DFT results

According to PBE, La2MgMnO6 (I4/m, No. 87) has a density of 6.35 g/cm³, an energy above competing phases of -56 meV/atom and a cohesive energy of 6.11 eV/atom.
At the PBE level, K4LiSn3Tl (Cc, No. 9) shows a volume of 38.1 Å³/atom.
According to an optimally tuned hybrid (PBE-based, with a spin-orbit correction), vacancy-ordered double perovskite cesium hexabromohafnate has a calculated excess of the least direct gap over the band gap, by the optimally tuned hybrid of 0.00 eV.
At the r2SCAN level, B2O13Rb2S3 (C2, No. 5) shows a net magnetic moment of 0.00 μB/atom.